Simulation summary

## BaNbP2 (R-3m)
r²SCAN results
elastic tensor component C13: 62.14 GPa
elastic tensor component C33: 175.6 GPa
elastic tensor component C44: 75.29 GPa
VRH Poisson's ratio: 0.246
polycrystalline longitudinal sound velocity: 5.397 km/s
speed of sound (shear waves, polycrystal): 3.134 km/s

## NaScO2 (R-3m, No. 166)
r2SCAN+D3(BJ) results
theoretical lowest direct band-gap energy E_dir: 2.438 eV